First-principles data

At the r2SCAN+rVV10 level, non-crystalline HfO$_2$–SiO$_2$–ZrO$_2$–Ta$_2$O$_5$ (77.7 mol% HfO$_2$, 9.3 mol% SiO$_2$, 9.3 mol% ZrO$_2$, 3.6 mol% Ta$_2$O$_5$) (remark: a learned potential made the glass) shows an ion-clamped dielectric constant of 4.29 and an ε$_s$ of 19.1.